DFT results

Q: What does LDA give for L21 HfCo2Si (compare: mixture)?
A: The calculated band gap in LDA is 0.00 eV.